First-principles data

1. V4Cr3Co (space group Pmmm): r2SCAN meta-GGA elastic constant (C44) 127 GPa, elastic constant (C55) 69.9 GPa, elastic constant (C66) 60.7 GPa
2. C₆H₁₃ClN₂ (space group Cmc2₁): r²SCAN+rVV10 elastic constant (C11) 18.8 GPa, elastic constant (C12) 9.6 GPa, elastic constant (C13) 8.9 GPa, elastic constant (C22) 31.7 GPa, elastic constant (C23) 12.8 GPa, elastic constant (C33) 17.0 GPa